1. amorphous In-Ga oxide (In:Ga = 2:1), O atom (bonded to 3 In and 1 Ga; 2.99 Å from the defect) at interstitial H (charge -1; as H on metal; nearest metals Ga at 1.6 Å, In at 2.3 Å, In at 2.9 Å, In at 3.5 Å and In at 3.6 Å): HSE06 on r2SCAN geometries (remark: such values missed their lab check; a learned potential made the glass; usually not the lowest form at this charge; includes a lasting rearrangement of the glass) ¹⁷O quadrupolar coupling constant C_Q -2.89 MHz
2. amorphous In-Ga-Zn oxide (In:Ga:Zn = 1:3:2), O atom (bonded to 1 In, 1 Ga and 1 Zn at 1.83 to 2.14 Å), defect-free, quenched sample 6: r2SCAN with semicore states (remark: such values missed their lab check; a learned potential made the glass) ¹⁷O quadrupolar coupling constant C_Q 4.91 MHz
3. In2O3 with an amorphous structure, O atom (bonded to 3 In; 3.56 Å from the defect) at interstitial H (charge -1; as a hydroxyl; nearest metals In at 2.5 Å, In at 2.7 Å, In at 2.9 Å, In at 2.9 Å and In at 3.1 Å): r2SCAN (remark: such values missed their lab check; a learned potential made the glass; the structure isn't a minimum in HSE06; it may ionize in a larger cell; metals trap two of the electrons, and in HSE06 such forms are almost never as stable as charge +1) ¹⁷O quadrupolar coupling constant C_Q 5.62 MHz, asymmetry parameter η of the electric field gradient tensor 0.14
4. amorphous indium zinc oxide with an atomic In:Zn ratio of 2:1, O atom (bonded to 4 In at 2.16 to 2.43 Å), pristine, quenched model 3: LAK on r2SCAN geometries (remark: such values missed their lab check; a learned potential made the glass) ¹⁷O quadrupolar coupling constant C_Q 1.80 MHz
5. amorphous In-Ga-Zn oxide (In:Ga:Zn = 4:1:1), O atom (bonded to 2 In and 1 Zn; to 3 In and 1 Zn without the defect; 1.77 Å from the defect) at interstitial H (charge +1; as a hydroxyl; nearest metals Ga at 2.7 Å, In at 2.7 Å, In at 2.8 Å, In at 2.9 Å and In at 3.0 Å): LAK on r2SCAN geometries (remark: such values missed their lab check; a learned potential made the glass; includes a lasting rearrangement of the glass) ¹⁷O quadrupolar coupling constant C_Q 2.93 MHz
6. InGaZnO4 with an amorphous structure, O atom (bonded to 2 In and 1 Ga; 2.56 Å from the defect) at interstitial H (charge +1; as a hydroxyl; nearest metals Ga at 2.6 Å, In at 2.7 Å, In at 2.7 Å, Ga at 3.0 Å and Zn at 3.4 Å): HSE06 on r2SCAN geometries (remark: such values missed their lab check; a learned potential made the glass; includes a lasting rearrangement of the glass) ¹⁷O quadrupolar coupling constant C_Q 4.49 MHz
7. amorphous indium gallium oxide with an atomic In:Ga ratio of 1:5, O atom (bonded to 2 Ga; 3.24 Å from the defect) at an O vacancy holding one H (charge -1; as H on metal; the missing O was bonded to 1 In and 2 Ga; nearest metals Ga at 1.3 Å, Ga at 1.8 Å, In at 2.4 Å, Ga at 3.1 Å and Ga at 3.6 Å): r2SCAN (remark: such values missed their lab check; a learned potential made the glass; the structure isn't a minimum in HSE06; it may ionize in a larger cell; metals trap two of the electrons, and in HSE06 such forms are almost never as stable as charge +1) ¹⁷O quadrupolar coupling constant C_Q -5.41 MHz, asymmetry parameter η of the electric field gradient tensor 0.57
8. amorphous gallium zinc oxide with an atomic Ga:Zn ratio of 1:1, O atom (bonded to 1 Ga and 3 Zn; to 1 Ga and 2 Zn without the defect; 3.02 Å from the defect) at interstitial H (charge -1; as H on metal; nearest metals Zn at 1.7 Å, Zn at 1.7 Å, Zn at 2.8 Å, Zn at 3.1 Å and Ga at 3.2 Å): LAK on r2SCAN geometries (remark: such values missed their lab check; a learned potential made the glass; usually not the lowest form at this charge; the sign means little, as η is near 1) ¹⁷O quadrupolar coupling constant C_Q -2.97 MHz
9. amorphous gallium zinc oxide with an atomic Ga:Zn ratio of 5:1, O atom (bonded to 3 Ga; 2.66 Å from the defect) at an O vacancy with one H 2.1 Å away (charge -1; as H on metal; the missing O was bonded to 3 Ga; the metals nearest to the vacant site are Ga at 1.5 Å, Ga at 1.7 Å, Ga at 2.5 Å, Ga at 3.5 Å and Zn at 3.5 Å): LAK on r2SCAN geometries (remark: such values missed their lab check; a learned potential made the glass; metals trap two of the electrons) ¹⁷O quadrupolar coupling constant C_Q 4.60 MHz
10. amorphous In-Ga-Zn-O (In:Ga:Zn = 1:2:1), O atom (bonded to 2 In and 1 Ga; 2.91 Å from the defect) at an O vacancy (charge 0; the missing O was bonded to 1 In and 2 Ga; nearest metals Ga at 1.4 Å, Ga at 1.5 Å, In at 3.3 Å, In at 3.4 Å and Ga at 3.5 Å): LAK on r2SCAN geometries (remark: such values missed their lab check; a learned potential made the glass; includes a lasting rearrangement of the glass) ¹⁷O quadrupolar coupling constant C_Q 5.52 MHz
11. amorphous Ga2O3, O atom (bonded to 3 Ga; 1.63 Å from the defect) at interstitial H (charge -1; as a hydroxyl; nearest metals Ga at 2.4 Å, Ga at 2.6 Å, Ga at 2.6 Å, Ga at 2.7 Å and Ga at 2.8 Å): LAK on r2SCAN geometries (remark: such values missed their lab check; a learned potential made the glass; metals trap two of the electrons; includes a lasting rearrangement of the glass) ¹⁷O quadrupolar coupling constant C_Q 4.62 MHz
12. amorphous indium zinc oxide with an atomic In:Zn ratio of 1:5, O atom (bonded to 1 In and 3 Zn; 3.28 Å from the defect) at interstitial H (charge +1; as a hydroxyl; nearest metals Zn at 2.3 Å, Zn at 2.3 Å, Zn at 2.6 Å, Zn at 2.6 Å and Zn at 2.7 Å): LAK on r2SCAN geometries (remark: such values missed their lab check; a learned potential made the glass) ¹⁷O quadrupolar coupling constant C_Q -2.81 MHz
13. amorphous indium zinc oxide with an atomic In:Zn ratio of 1:2, O atom (bonded to 2 In and 2 Zn at 1.94 to 2.17 Å), pristine, quenched model 3: LAK on r2SCAN geometries (remark: such values missed their lab check; a learned potential made the glass) ¹⁷O quadrupolar coupling constant C_Q -1.69 MHz
14. amorphous In-Ga-Zn-O (In:Ga:Zn = 1:1:2), O atom (bonded to 3 In and 1 Zn; 2.83 Å from the defect) at an O vacancy (charge +2; the missing O was bonded to 2 In and 2 Zn; nearest metals Zn at 2.3 Å, In at 2.3 Å, In at 2.3 Å, Zn at 2.8 Å and Zn at 3.2 Å): LAK on r2SCAN geometries (remark: such values missed their lab check; a learned potential made the glass) ¹⁷O quadrupolar coupling constant C_Q 1.87 MHz
15. amorphous In-Ga oxide (In:Ga = 3:1), O atom (bonded to 2 In and 1 Ga at 1.82 to 2.14 Å), defect-free, quenched sample 5: r2SCAN with semicore states (remark: such values missed their lab check; a learned potential made the glass) ¹⁷O quadrupolar coupling constant C_Q 3.95 MHz
16. amorphous In-Ga-Zn-O (In:Ga:Zn = 3:2:1), O atom (bonded to 2 In and 2 Ga; 3.61 Å from the defect) at an O vacancy holding one H (charge -1; as H on metal; the missing O was bonded to 1 In, 1 Ga and 1 Zn; nearest metals In at 1.7 Å, Ga at 1.8 Å, Ga at 2.7 Å, Ga at 3.1 Å and In at 3.7 Å): LAK on r2SCAN geometries (remark: such values missed their lab check; a learned potential made the glass; metals trap two of the electrons, and in HSE06 such forms are almost never as stable as charge +1; includes a lasting rearrangement of the glass; the sign means little, as η is near 1) ¹⁷O quadrupolar coupling constant C_Q 2.26 MHz